Calculated properties

Calculations on the gas-phase dissociative ionization e⁻ + Pt(C2Me2)(CO)2 → Pt(C2Me2)(CO) + CO⁺ + 2 e⁻ (C2Me2: 2-butyne) with ωB97M-V//ωB97X-D3(BJ) (remark: not checked against measurements) yield a thermochemical onset at 0 K of 15.51 eV.

Calculations on the gas-phase dissociative electron attachment e⁻ + Y(NH2)(OiPr)2 → Y(OiPr)2⁻ + NH2 with ωB97M-V//ωB97X-D3(BJ) (remark: not checked against measurements) yield a thermochemical onset at 0 K of 3.28 eV.

Calculations on the gas-phase ion-pair formation e⁻ + InF3(SMe2) → InF3⁻ + Me2S⁺ + e⁻ with CCSD(T)//ωB97X-D3(BJ) (remark: not checked against measurements) yield a thermochemical onset at 0 K of 7.49 eV.

With B2GP-PLYP-D3(BJ)//ωB97X-D3(BJ), we obtain for the gas-phase dissociative ionization e⁻ + CoCp(CO)(CNMe) → CoCp(CNMe)⁺ + CO + 2 e⁻ (CNMe: methyl isocyanide) (remark: not checked against measurements; the double hybrid and the other functionals disagree) a thermochemical onset at 0 K of 8.95 eV.

With PBE0-D3(BJ)//ωB97X-D3(BJ), we obtain for the gas-phase dissociative ionization e⁻ + SbCl3(py) → SbCl2(py)⁺ + Cl + 2 e⁻ (py: pyridine) (remark: not checked against measurements) a thermochemical onset at 0 K of 9.39 eV.

Calculations on the gas-phase dissociative ionization e⁻ + InMe(NMe2)2 → InMe(NMe2) + NMe2⁺ (rearranged) + 2 e⁻ with PBE0-D3(BJ)//ωB97X-D3(BJ) (remark: not checked against measurements) yield a thermochemical onset at 0 K of 8.20 eV.

Calculations on the gas-phase dissociative electron attachment e⁻ + AsMe2(NHtBu) → AsMe(NHtBu)⁻ + CH3 with CCSD(T)//ωB97X-D3(BJ) (remark: not checked against measurements) yield a thermochemical onset at 0 K of 1.87 eV.

Calculations on the gas-phase dissociative ionization e⁻ + VH(vinyl)3 → VH(vinyl)2⁺ (rearranged) + C2H3 + 2 e⁻ with ωB97M-V//ωB97X-D3(BJ) (remark: not checked against measurements; unsure, as CCSD(T) disagrees) yield a thermochemical onset at 0 K of 7.71 eV.

Calculations on the ion-pair channel of gas-phase ScCl₃(py) under electron impact, e⁻ + ScCl₃(py) → ScCl₃⁻ + C5H5N•⁺ + e⁻ (py: pyridine) with B2GP-PLYP-D3(BJ)//ωB97X-D3(BJ) (remark: not checked against measurements) yield a thermochemical onset at 0 K of 9.19 eV.

Calculations on the gas-phase ion-pair formation e⁻ + Hf(NHMe)(NMe2)3 → Hf(NMe2)3⁺ + NHMe⁻ + e⁻ with r²SCAN-D4//ωB97X-D3(BJ) (remark: not checked against measurements) yield a thermochemical onset at 0 K of 9.05 eV.

Calculations on the gas-phase dissociative electron attachment e⁻ + Zr(NCO)(NMe2)3 → Zr(NCO)(NMe2)2 + NMe2⁻ with r²SCAN-D4//ωB97X-D3(BJ) (remark: not checked against measurements) yield a thermochemical onset at 0 K of 3.22 eV.

Calculations on the gas-phase dissociative electron attachment e⁻ + MgCl(NEt2) → Mg(NEt2)⁻ + Cl with CCSD(T)//ωB97X-D3(BJ) (remark: not checked against measurements) yield a thermochemical onset at 0 K of 3.82 eV.

Calculations on the gas-phase ion-pair formation e⁻ + SiBr(NMe2)2 → SiBr(NMe2)⁻ + NMe2⁺ (rearranged) + e⁻ with PBE0-D3(BJ)//ωB97X-D3(BJ) (remark: not checked against measurements) yield a thermochemical onset at 0 K of 7.37 eV.

With CCSD(T)//ωB97X-D3(BJ), we obtain for the gas-phase dissociative ionization e⁻ + AsMe2(NEt2) → AsMe(NEt2)⁺ + CH3 + 2 e⁻ (remark: not checked against measurements) a thermochemical onset at 0 K of 8.73 eV.

Calculations on the gas-phase dissociative ionization e⁻ + VCl3(OEt) → VCl2(OEt)⁺ + Cl + 2 e⁻ with CCSD(T)//ωB97X-D3(BJ) (remark: not checked against measurements; some of this molecule's thresholds have a large triples correction) yield a thermochemical onset at 0 K of 11.48 eV.

Calculations on dissociative electron attachment to gas-phase As(NCO)₃ producing As(NCO)₂⁻ and NCO with CCSD(T)//ωB97X-D3(BJ) (remark: not checked against measurements) yield a thermochemical onset at 0 K of 1.32 eV.

With CCSD(T)//ωB97X-D3(BJ), we obtain for the gas-phase ion-pair formation e⁻ + TiF4(NCMe) → TiF3(NCMe)⁺ + F⁻ + e⁻ (NCMe: acetonitrile) (remark: not checked against measurements; some of this molecule's thresholds have a large triples correction) a thermochemical onset at 0 K of 8.96 eV.

Calculations on the gas-phase dissociative electron attachment e⁻ + CrO2(NEtMe)2 → CrO2(NEtMe) + NEtMe⁻ with PBE0-D3(BJ)//ωB97X-D3(BJ) (remark: not checked against measurements; the double hybrid and the other functionals disagree) yield a thermochemical onset at 0 K of 1.73 eV.